{"compound": "triclinic VGa3Li2O8", "space_group": "P1", "method": "r²SCAN", "Ga 4s electron count per atom (filled states)": 0.5, "barycentre of the filled part of the Ga 4s band referenced to the valence band edge Ev [eV]": -5.08, "Ga 4p electron count per atom (filled states)": 0.8, "barycentre of the filled part of the Ga 4p band referenced to the valence band edge Ev [eV]": -3.07, "V 3d electron count per atom (filled states)": 2.9, "barycentre of the filled part of the V 3d band referenced to the valence band edge Ev [eV]": -3.88}
{"compound": "Ag5SbS6", "space_group": "C2/m", "method": "r²SCAN", "Ag 4d electron count per atom (filled states)": 9.7, "DOS-weighted average of E − EF over occupied Ag 4d states [eV]": -3.84, "Sb 5s electron count per atom (filled states)": 1.5, "DOS-weighted average of E − EF over occupied Sb 5s states [eV]": -10.49, "Sb 5p electron count per atom (filled states)": 2.4, "S 3p electron count per atom (filled states)": 4.7}
{"compound": "rhombohedral Al4Ir2CoLa", "space_group": "R-3m", "method": "r²SCAN", "Ir 5d electron count per atom (filled states)": 8.2, "DOS-weighted average of E − EF over occupied Ir 5d states [eV]": -3.14, "Al 3p electron count per atom (filled states)": 2.1, "DOS-weighted average of E − EF over occupied Al 3p states [eV]": -3.78}
{"compound": "orthorhombic ZrSc", "space_group": "Cmcm", "method": "r²SCAN", "Sc 3d electron count per atom (filled states)": 1.7, "DOS-weighted average of E − EF over occupied Sc 3d states [eV]": -0.99, "Zr 4d electron count per atom (filled states)": 3.3, "DOS-weighted average of E − EF over occupied Zr 4d states [eV]": -1.19}
{"compound": "hexagonal AlCuMg14", "space_group": "P-6m2", "method": "r²SCAN", "Cu 3d electron count per atom (filled states)": 9.9, "DOS-weighted average of E − EF over occupied Cu 3d states [eV]": -2.85, "Al 3p electron count per atom (filled states)": 3.6, "DOS-weighted average of E − EF over occupied Al 3p states [eV]": -2.68}
{"compound": "orthorhombic In2IrRh", "space_group": "Pmmm", "method": "r²SCAN", "Rh 4d electron count per atom (filled states)": 8.5, "DOS-weighted average of E − EF over occupied Rh 4d states [eV]": -2.38, "Ir 5d electron count per atom (filled states)": 8.2, "DOS-weighted average of E − EF over occupied Ir 5d states [eV]": -2.59, "In 5s electron count per atom (filled states)": 0.9, "DOS-weighted average of E − EF over occupied In 5s states [eV]": -7.05}
{"compound": "Ni15AlSn4", "space_group": "P4/mmm", "method": "r²SCAN", "Ni 3d electron count per atom (filled states)": 8.9, "DOS-weighted average of E − EF over occupied Ni 3d states [eV]": -1.80, "Al 3p electron count per atom (filled states)": 2.4, "DOS-weighted average of E − EF over occupied Al 3p states [eV]": -4.25, "Sn 5s electron count per atom (filled states)": 1.5, "DOS-weighted average of E − EF over occupied Sn 5s states [eV]": -8.47}
{"compound": "SrRhZnSn2", "space_group": "P4/nmm", "method": "r²SCAN", "Rh 4d electron count per atom (filled states)": 8.6, "DOS-weighted average of E − EF over occupied Rh 4d states [eV]": -2.31, "Zn 3d electron count per atom (filled states)": 10, "DOS-weighted average of E − EF over occupied Zn 3d states [eV]": -7.50, "Sn 5s electron count per atom (filled states)": 1.5, "DOS-weighted average of E − EF over occupied Sn 5s states [eV]": -7.60}
{"compound": "rhombohedral ZnLaAsO", "space_group": "R-3m", "method": "r²SCAN", "La 5d electron count per atom (filled states)": 1.4, "barycentre of the filled part of the La 5d band referenced to the valence band edge Ev [eV]": -4.07, "La 4f electron count per atom (filled states)": 0.2, "barycentre of the filled part of the La 4f band referenced to the valence band edge Ev [eV]": -3.03, "Zn 3d electron count per atom (filled states)": 10, "barycentre of the filled part of the Zn 3d band referenced to the valence band edge Ev [eV]": -7.25}
{"compound": "cubic CrGe", "space_group": "P213", "method": "r²SCAN", "Cr 3d electron count per atom (filled states)": 5.1, "DOS-weighted average of E − EF over occupied Cr 3d states [eV]": -2.25, "Ge 4s electron count per atom (filled states)": 1.4, "DOS-weighted average of E − EF over occupied Ge 4s states [eV]": -8.99, "Ge 4p electron count per atom (filled states)": 2.8, "DOS-weighted average of E − EF over occupied Ge 4p states [eV]": -3.91}
{"compound": "orthorhombic TiHf2N2", "space_group": "Pnma", "method": "r²SCAN", "Hf 5d electron count per atom (filled states)": 2.6, "DOS-weighted average of E − EF over occupied Hf 5d states [eV]": -3.22, "Ti 3d electron count per atom (filled states)": 2.7, "DOS-weighted average of E − EF over occupied Ti 3d states [eV]": -2.47, "N 2p electron count per atom (filled states)": 4.1, "DOS-weighted average of E − EF over occupied N 2p states [eV]": -5.46}
{"compound": "monoclinic Ru3NiAs4", "space_group": "Pm", "method": "r²SCAN", "As 4p electron count per atom (filled states)": 3.4, "DOS-weighted average of E − EF over occupied As 4p states [eV]": -4.59}
{"compound": "rock-salt CsF", "method": "r²SCAN", "Cs 5p electron count per atom (filled states)": 5.9, "barycentre of the filled part of the Cs 5p band referenced to the valence band edge Ev [eV]": -5.43, "F 2p electron count per atom (filled states)": 5.9, "barycentre of the filled part of the F 2p band referenced to the valence band edge Ev [eV]": -0.50}
{"compound": "V3Rh2Pt3", "space_group": "Immm", "method": "r²SCAN", "V 3d electron count per atom (filled states)": 3.8, "DOS-weighted average of E − EF over occupied V 3d states [eV]": -2.15, "Rh 4d electron count per atom (filled states)": 8.2, "DOS-weighted average of E − EF over occupied Rh 4d states [eV]": -3.15, "Pt 5d electron count per atom (filled states)": 8.9, "DOS-weighted average of E − EF over occupied Pt 5d states [eV]": -4.22}
{"compound": "orthorhombic Bi2InCa3N", "space_group": "Immm", "method": "r2SCAN+rVV10", "Bi 6p electron count per atom (filled states)": 4.5, "DOS-weighted average of E − EF over occupied Bi 6p states [eV]": -1.61, "N 2p electron count per atom (filled states)": 4.6, "DOS-weighted average of E − EF over occupied N 2p states [eV]": -2.30}
{"compound": "monoclinic Ta2Ca2O7", "space_group": "C2/m", "method": "r²SCAN", "Ta 5d electron count per atom (filled states)": 2.4, "barycentre of the filled part of the Ta 5d band referenced to the valence band edge Ev [eV]": -2.81, "O 2p electron count per atom (filled states)": 5.0, "barycentre of the filled part of the O 2p band referenced to the valence band edge Ev [eV]": -1.60}
{"compound": "monoclinic RhCuTe4", "space_group": "P2/m", "method": "r2SCAN+rVV10", "Cu 3d electron count per atom (filled states)": 9.7, "DOS-weighted average of E − EF over occupied Cu 3d states [eV]": -3.51, "Rh 4d electron count per atom (filled states)": 8.3, "DOS-weighted average of E − EF over occupied Rh 4d states [eV]": -3.04, "Te 5s electron count per atom (filled states)": 1.9, "DOS-weighted average of E − EF over occupied Te 5s states [eV]": -11.77}
{"compound": "monoclinic CaB6O10", "space_group": "P21/c", "method": "r²SCAN", "B 2p electron count per atom (filled states)": 1.1, "barycentre of the filled part of the B 2p band referenced to the valence band edge Ev [eV]": -5.03, "O 2p electron count per atom (filled states)": 4.9, "barycentre of the filled part of the O 2p band referenced to the valence band edge Ev [eV]": -3.02}
{"compound": "orthorhombic Ga8Zn3Mg3", "space_group": "Immm", "method": "r²SCAN", "Zn 3d electron count per atom (filled states)": 10, "DOS-weighted average of E − EF over occupied Zn 3d states [eV]": -8.04, "Ga 4s electron count per atom (filled states)": 1.2, "DOS-weighted average of E − EF over occupied Ga 4s states [eV]": -6.61, "Ga 4p electron count per atom (filled states)": 2.6, "DOS-weighted average of E − EF over occupied Ga 4p states [eV]": -3.93}
{"compound": "Nb4BC2", "space_group": "Cmcm", "method": "r²SCAN", "Nb 4d electron count per atom (filled states)": 4.0, "DOS-weighted average of E − EF over occupied Nb 4d states [eV]": -3.30, "B 2p electron count per atom (filled states)": 2.5, "DOS-weighted average of E − EF over occupied B 2p states [eV]": -3.04, "C 2p electron count per atom (filled states)": 3.2, "DOS-weighted average of E − EF over occupied C 2p states [eV]": -4.45}
{"compound": "monoclinic PbRb2SeS", "space_group": "P21/m", "method": "r2SCAN+rVV10", "Rb 4p electron count per atom (filled states)": 6.0, "barycentre of the filled part of the Rb 4p band referenced to the valence band edge Ev [eV]": -10.91, "Pb 6s electron count per atom (filled states)": 1.8, "barycentre of the filled part of the Pb 6s band referenced to the valence band edge Ev [eV]": -7.39, "Pb 6p electron count per atom (filled states)": 1.9, "Se 4p electron count per atom (filled states)": 4.9}
{"compound": "monoclinic ZrS2Cl2", "space_group": "C2/m", "method": "r2SCAN+rVV10", "Zr 4d electron count per atom (filled states)": 2.6, "S 3p electron count per atom (filled states)": 4.2, "barycentre of the filled part of the S 3p band referenced to the valence band edge Ev [eV]": -3.13, "Cl 3p electron count per atom (filled states)": 5.4, "barycentre of the filled part of the Cl 3p band referenced to the valence band edge Ev [eV]": -3.23}
{"compound": "triclinic C12H14N2OS", "space_group": "P-1", "method": "r2SCAN+rVV10", "N 2p electron count per atom (filled states)": 3.5, "barycentre of the filled part of the N 2p band referenced to the valence band edge Ev [eV]": -4.93, "S 3p electron count per atom (filled states)": 3.9, "barycentre of the filled part of the S 3p band referenced to the valence band edge Ev [eV]": -3.15}
{"compound": "triclinic GaMnIBr4", "space_group": "P-1", "method": "r2SCAN+U+rVV10", "Mn 3d electron count per atom (filled states)": 5.2, "barycentre of the filled part of the Mn 3d band referenced to the valence band edge Ev [eV]": -3.78, "Ga 4s electron count per atom (filled states)": 1.0, "barycentre of the filled part of the Ga 4s band referenced to the valence band edge Ev [eV]": -8.20, "Ga 4p electron count per atom (filled states)": 1.6, "I 5p electron count per atom (filled states)": 5.5}